DFT results

| crystal | case | theory | remark | result |
|---|---|---|---|---|
| W on Ga's site near the interface of amorphous HfO2 on amorphous InGa3Zn2O8 | 1.5 Å into the amorphous InGa3Zn2O8 from interface 1 | TASK | one site in one model; one charge is only metastable; the glass itself may hold the carrier; the same calculation in HSE06 missed its lab check | thermodynamic charge-state transition energy (+1/0) measured from the valence band top of amorphous InGa3Zn2O8 3.30 eV |
| O vacancy with added N near the amorphous Al2O3/amorphous InGa3Zn2O8 interface | 1.1 Å into the amorphous InGa3Zn2O8 from interface 1 | HSE06 | one site in one model; the glass itself may hold the carrier; includes a wider rearrangement of the stack; an unsure charge correction; its depth differs with its charge; this method missed its lab check | thermodynamic charge-state transition energy (+4/+2) measured from the valence band top of amorphous InGa3Zn2O8 1.88 eV |